ErRuGe (Pnma) by r2SCAN meta-GGA -> reflectance (λ = 450 nm) 45 %, reflectance (λ = 550 nm) 47 %, reflectance (λ = 633 nm) 49 %, reflectance (λ = 650 nm) 50 %